Simulation summary

When Sb_Si in ZnSiO3 (Ibam, orthorhombic) (1 out of 8) is calculated with DFT (PBEsol), the net spin moment of the cell is 1 μB and the largest spin moment on one atom is 0.192 μB.
When Pb substituting for Sc in thortveitite-type Sc2Ge2O7 (C2/m) (25% Pb) is calculated with r2SCAN meta-GGA, the net spin moment of the cell is 0.969 μB and the largest spin moment on one atom is 0.199 μB.